At the HISS + one-dimensional multiphonon theory with HSE06 coupling level, an oxygen monovacancy paired with substitutional zirconium on the hafnium site in monoclinic HfO2 (O site in a shell of 4 Hf, mean radius 2.20 Å, charge states +1 and 0 with net moments of 1 μB and 0 μB respectively, the +1 state being metastable) (remark: other routes probably dominate; such values missed their lab check badly, and real capture can be far faster) shows an electron capture cross-section σn at room temperature via direct multiphonon emission, defect charge q = +1 before capture of 6e-18 cm². According to r2SCAN+rVV10, NH3 adsorbed on zinc-blende ZnS(110), with one H2S for each top Zn, a third of them split into SH and H (coverage 0.82 per nm², intact) (remark: not checked against measurements; the surface is metastable, as it has a lower form; at best metastable, as a reacted form is lower in r2SCAN+rVV10) has an adsorption energy (negative if bound) of -0.48 eV. At the B3LYP-D4/C-PCM level, the third intermediate in the aqueous cleavage of the Si-N bond of Si(NH2)2F-NHSiH3 (a cluster model of silicon nitride) by acid hydrolysis with H3O⁺ (3 further explicit waters, etchant at 1 mol/L, associative path; at this point: adduct) shows an internuclear distance of the scissile Si–N bond to the leaving group of 1.732 Å, a Si-O bond length (entering group) of 1.638 Å and a ∠(new bond, bond to LG) of 123 degrees. According to RPBE//r2SCAN+rVV10, the reaction O(surface) + F2(g) → 2 F(surface) + 1/2 O2(g) on initially bare amorphous InGaZnO4, after replacing 1.7 O per nm² by 2 F each (1.16 nm² cell) (remark: not checked against measurements; one patch of a glass that a learned potential made) has an average reaction energy from zero to this coverage of -4.45 eV.